First-principles data

Calculations on KAgF₂ in Pmma with hybrid DFT (HSE06) (remark: doubtful: the cell and its end members may not have kept one structure) yield an excess enthalpy over a mechanical mixture of P63/mmc AgF and P63/mmc KF of 24.05 meV atom⁻¹.